Simulation summary

crystal, space group, case, experimental value, method, remark, result
V3NiO8, Cm, -, -, GGA-PBEsol, -, theoretical E_g 0.00 eV
C₁₀H₁₀F₆ClN₂P, "C2/m, #12", -, -, HSE06+D3, doubtful, hole conductivity effective mass (directional harmonic mean) 7.555 mₑ
ordered Cd₂Ge₀.₅Si₀.₅O₄, "P2/m, #10", -, -, GGA-PBEsol, -, hole conductivity effective mass (directional harmonic mean) 2.194 mₑ
valentinite (Sb₂O₃), -, -, "formation enthalpy -708.6 kJ/mol (valentinite, 298.15 K)", rev-vdW-DF2, -, enthalpy of formation -1.48 eV atom⁻¹
Ca₂PtAu, "Amm2, #38", [100] axis strained uniaxially by +2.4%, -, r²SCAN, -, electronic DOS in a window of about ±0.2 eV centered on the Fermi energy 0.337 states/eV per atom; average Fermi velocity 7.068 10⁵ m/s; uniaxial stress (tension positive) 1.374 GPa
MgAg₂TeSe₄, "Imma, #74", "Imma ordered phase, 46% dissimilar pairs", -, WC, -, electronic DOS in a window of about ±0.4 eV centered on the Fermi energy 0.344 states/eV per atom
keatite (SiO₂), -, [001] axis strained uniaxially by +1.5%, unstrained SiO2 (phase not stated): band gap 8.6 eV, DD-PBE0, -, theoretical E_g 10.16 eV
Al₂SbAsS₆Se₂, "P1, #1", -, -, TASK, -, electron effective mass m* 0.96 mₑ
ordered Mg₀.₂Cd₀.₄Hg₀.₄Te, "Imm2, #44", +4.5% (001) biaxial strain, -, evGW0@r²SCAN, -, theoretical E_g 0.75 eV
SrPb2SnTe3S, Pm, -, -, LDA, doubtful: it includes the strain energy of another functional's geometry, enthalpy of formation -0.76 eV atom⁻¹
Zr₄MoN₄, "I4/m, #87", -, -, r²SCAN, -, enthalpy of formation -1.63 eV atom⁻¹
FeNiSn, "F4̄3m, #216", -, -, GGA-PBEsol, without LO-TO splitting, highest-frequency Γ mode without LO–TO splitting 243 cm^-1
Mn₃Fe₂Pd, "P3m1, #156", -, -, GGA-PBEsol, not the ground state; doubtful, transverse elastic wave velocity in the polycrystal 3.697 km s⁻¹; Debye temperature from elastic constants 547.6 K
CoPt₄Ni₃, "I4/mmm, #139", -, -, SevenNet-0 (machine-learned potential), -, lowest zone-centre optic mode frequency (negative when imaginary) 73.67 cm^-1
YScGe₂O₇, "C2, #5", -, -, HSE, doubtful: it includes the strain energy of another functional's geometry, enthalpy of formation -2.76 eV atom⁻¹
Ag₁₅P₄S₁₆Cl₃, "I4̄3d, #220", -, -, r²SCAN, -, "theoretical direct gap E_g,dir 1.822 eV"
C₁₀H₁₈Br₂N₄Se₂Sn, "P1̄, #2", -, -, HSE12, -, "theoretical direct gap E_g,dir 4.789 eV"
ordered LaZnAl₀.₇₅In₀.₂₅, "Pm, #6", -, -, GGA-PBEsol, -, theoretical E_g 0.00 eV
SrTa₂O₆, "P4/mmm, #123", +1% (001) biaxial strain, "unstrained SrTa2O6 (orthorhombic, Pnma): band gap 4.4 eV", GGA-PBEsol, -, "theoretical direct gap E_g,dir 2.682 eV"
OsO₂F₄, "P6₁, #169", +1.5% (0001) biaxial strain, -, rVV10, -, elastic strain energy 0.727 meV per atom; half-trace of the in-plane stress tensor (compression negative) 0.526 GPa
FeTi₂Ge₂, "P4/mbm, #127", -, -, r²SCAN, -, net magnetic moment μ 0.42 μ_B/atom
Pb₅ZnSe₃Te₃, "P3m1, #156", -, -, MACE-MPA-0 (machine-learned potential), -, enthalpy of formation -0.44 eV atom⁻¹
quaternary Heusler MnFeCoGa, F-43m, +0.75% biaxial strain in the (001) plane, -, r²SCAN, -, electronic DOS in a window of about ±0.2 eV centered on the Fermi energy 0.802 states/eV per atom; average Fermi velocity 2.967 10⁵ m/s; spin polarization P close to the Fermi level -48.46 %; maximum local spin moment 3.173 Bohr magnetons; elastic strain energy -11.70 meV per atom; half-trace of the in-plane stress tensor (compression negative) -6.805 GPa
ordered Ba₀.₅Sr₀.₅RuO₃, "Imm2, #44", "under uniaxial strain of +1.5% in the [001] direction, other dimensions fixed", -, HSE, -, theoretical E_g 0.00 eV
Ta₂TiSiC₄, "P3m1, #156", +2% (101̄0) biaxial strain, -, AM05, -, volume per atom 12.9 A^3/atom
Y2Pb, P4/nmm, on the lattice of Y2Sb, -, GGA-PBEsol, -, theoretical E_g 0.00 eV
ordered HgGe₀.₅Si₀.₅P₂, "I4̄, #82", -, -, r²SCAN, -, enthalpy of formation -0.06 eV atom⁻¹
Ti₅CrMn₆, "Immm, #71", -, -, vdW-DF-C09, -, volume per atom 12.4 A^3/atom
KAlSe2O8, P-3m1, at 8 GPa, -, r²SCAN, -, electron effective mass m* 0.51 mₑ
As₆WO₁₂, "R3̄, #148", -, -, PET-OMat-S (machine-learned potential), -, Voigt–Reuss–Hill shear modulus 4.48 GPa; VRH Young's modulus 10.06 GPa; elastic constant C11 7.85 GPa; elastic constant C12 1.29 GPa; elastic constant C13 1.32 GPa; elastic constant C33 19.80 GPa
BaCr₃O₄, "Cmmm, #65", -, -, GGA-PBEsol, not the ground state, enthalpy of formation -1.66 eV atom⁻¹
ZnAc₂O₄, "I4/mmm, #139", -, -, HSE, -, "theoretical direct gap E_g,dir 4.378 eV"